Simulation summary

adsorbate-free Rh(111) surface, ordered monolayer of the phosphonic acid C6H6F9O3P (R-PO(OH)2 → RPO3H* + ½ H2, R = 1H,1H,2H,2H-perfluorohexyl)
functional: r2SCAN+rVV10 on rev-vdW-DF2 geometries
remark: not checked against measurements; a small difference, which magnifies errors
reaction energy per added molecule (on going from 2.30 to 2.68 per nm², negative if favourable): -3.1 eV
reaction energy per added molecule (on going from 2.68 to 3.22 per nm², negative if favourable): -3.0 eV

BN in F-43m, O on N's site next to interstitial H, charge +1, spin 1/2, about C3v symmetry, nucleus: N with 4 B at 1.51 to 1.57 Å, 2.05 Å from the atom with the most spin, mean of 3 alike
functional: DD-PBE0 on HSE06 geometries
remark: this charge is never the stable one
isotropic ¹⁴N hyperfine coupling a: 2.26 MHz
axial ¹⁴N hyperfine coupling b (A∥ = a + 2b): 2.79 MHz
quadrupole coupling eQVzz/h of ¹⁴N: 0.62 MHz
net spin on the atom (in its Voronoi cell): 0.037 electrons